formula	symmetry	system	theory	result
rhombohedral Mo<sub>6</sub>Ni<sub>3</sub>GaN<sub>2</sub> (molybdenum nickel gallium nitride)	R32	-	r²SCAN	crystal density 9.56 g/cm^3; cohesive energy per atom 5.33 eV atom⁻¹; density of states at the Fermi energy 0.622 per eV per atom
LiTaO2	P63/mmc	-	r²SCAN	shear modulus μ 118 GPa; tensile modulus 290 GPa
monoclinic SrHf<sub>18</sub>C<sub>4</sub>N<sub>17</sub>	C2/m	-	r²SCAN	net spin moment 0.00 μ_B/atom
triclinic Ca<sub>5</sub>V<sub>3</sub>O<sub>13</sub> (calcium vanadium oxide)	P-1	-	r²SCAN+U	formation energy per atom -2.98 eV atom⁻¹
tetragonal Si<sub>2</sub>BP	I-42d	-	HSE	computed direct band gap 0.94 eV
cubic intermetallic TiPd<sub>2</sub>Be	Fm-3m	-	r²SCAN	B<sub>0</sub> 174 GPa
Cs2Ba25Ti2O28	P4mm	compare: mixture	RPBE against the same mixture relaxed again	energy above the competing-phase mixture (RPBE) 38 meV per atom
tetragonal CaAlBO<sub>4</sub>	I-4	-	r²SCAN	self-trapping energy E<sub>ST</sub> of a hole 1.41 eV; energy of the self-trapped hole level above the valence band maximum 3.12 eV; energy level above the VBM of a hole self-trapped on O 3.12 eV